{"formula": "GeH₄ on an initially clean (110) surface of NiAl", "case": "coverage 1.08 per nm², intact", "xc": "r2SCAN+rVV10", "remark": "at best metastable, as a reacted form is lower in r2SCAN+rVV10", "surface deformation energy [eV]": 0.00, "molecular deformation energy on adsorption [eV]": 0.00, "interaction term of the adsorption energy, with adsorbate and surface in their deformed geometries [eV]": -0.21, "nonlocal dispersion contribution to the adsorption energy [eV]": -0.14, "change in zero-point energy upon adsorption [eV]": 0.01, "highest harmonic vibrational frequency of the adsorbate [cm-1]": 2160}